Simulation summary

Q: What does HSE06@PBE give for a two-dimensional crystal of Ge₄SSeTe₂?
A: The valence band maximum below the vacuum level is 4.59 eV.